Compound	Symmetry	Case	Theory	Remark	Binding energy of the solute–vacancy pair (positive values mean binding) [eV]
MoN	Pnma	Fe diffusion by exchange with a vacancy, replacing molybdenum, paired with a molybdenum vacancy, with b < c < a	r²SCAN	not checked against measurements; the perfect host can distort, which makes this less sure	0.13
TiTaN2	I41/amd	In diffusion by exchange with a vacancy, atomically ordered alloy, impurity substituting for nitrogen and paired with a vacant nitrogen site	PBEsol on r2SCAN geometries	not checked against measurements	1.06
Ta2AlC	P63/mmc	Os diffusion by exchange with a vacancy, Al-site substitutional–vacancy pair, vacancy also on the Al site	RPBE on r2SCAN geometries	not checked against measurements; a lower resting form in this method isn't counted; the host rearranges differently round the pair and the lone vacancy	0.02